RaTaNbSe4 [Pm, no. 6] | r²SCAN | free path beyond which half of the heat is carried at 300 K by the Boltzmann equation in r2SCAN 22.8 nm | share of the heat-carrying phonons' scattering that is by four-phonon collisions at 300 K by the Boltzmann equation in r2SCAN 5.0 %
Ba11InSb2As7 [Iba2, no. 45] | r2SCAN+rVV10 | free path beyond which half of the heat is carried at 300 K by the Boltzmann equation in r2SCAN 21.7 nm | share of the heat-carrying phonons' scattering that is by four-phonon collisions at 300 K by the Boltzmann equation in r2SCAN 14.5 %
GdAlO3 perovskite | r²SCAN | free path beyond which half of the heat is carried at 300 K by the Boltzmann equation in r2SCAN 82.9 nm | share of the heat-carrying phonons' scattering that is by four-phonon collisions at 300 K by the Boltzmann equation in r2SCAN 4.7 % | ratio of the lattice thermal conductivity to the linear expansion at 300 K in r2SCAN 1.46 MW/m
ZnSb2 [I41/amd, no. 141] | r²SCAN | free path beyond which half of the heat is carried at 300 K by the Boltzmann equation in r2SCAN 144.7 nm | share of the heat-carrying phonons' scattering that is by four-phonon collisions at 300 K by the Boltzmann equation in r2SCAN 15.2 %